DFT results

α-cristobalite SiO$_{2}$(101) surface with 4.9 NH$_{2}$/nm², band of the scissor of NH2 bonded to Hf and Si (mixed with the scissor of NH2 bonded to Si; 2 modes per cell) at the reacting site after the step N-H* + HfCl4 → N-HfCl3* + HCl, cell area 1.6 nm² | rev-vdW-DF2 (remark: not checked against measurements; one of several forms of this termination; the product may have lower forms) | I$_{IR}$ per cell (E ⊥ surface): 9.0 km/mol
H-terminated Si(110) (apart from the reaction site), band of the bend of SiH bonded to three Si (4 modes per cell) at the reacting site after the step SiH2Cl2(g) → SiH2Cl* + Cl* (at two bonded surface atoms (bare Si and bare Si)), cell area 1.3 nm² | PBEsol (remark: not checked against measurements; the product may have lower forms; rough, from few k-points) | IR intensity per cell summed over both in-plane directions: 980 km/mol
hydroxylated α-Al$_{2}$O$_{3}$(0001) surface with 15.3 bridging OH groups per nm², band of the O-H stretch of weakly hydrogen-bonded OH bonded to two Al (3 modes per cell) at the reacting site after the step O-H* + HfCl4 → O-HfCl3* + HCl, cell area 1.4 nm² | r2SCAN+rVV10 (remark: not checked against measurements; the product may have lower forms) | I$_{IR}$ per cell (E ⊥ surface): 240 km/mol
NH$_{2}$/NH-terminated β-Si$_{3}$N$_{4}$(0001) (6.0 NH$_{2}$ nm⁻², 6.0 NH nm⁻²), band of the Si-N stretch of NH2 bonded to Si (mixed with the bend of CH bonded to two C and Hf; motion of the slab's own bonds; one mode per cell) at the reacting site after the step N-H* + Hf(MeCp)2Me(OMe) → N-Hf(MeCp)2(OMe)* + CH4, cell area 1.5 nm² | PBEsol (remark: not checked against measurements; the product may have lower forms) | I$_{IR}$ per cell (E ⊥ surface): 1.6 km/mol
aminated monoclinic HfO2(001), with 3.8 bridging NH2 and 3.8 bridging OH per nm², band of the symmetric N-H stretch of NH2 bonded to two Hf (4 modes per cell), cell area 1.1 nm² | PBEsol (remark: not checked against measurements; rough, from few k-points) | IR intensity per cell summed over both in-plane directions: 1.0 km/mol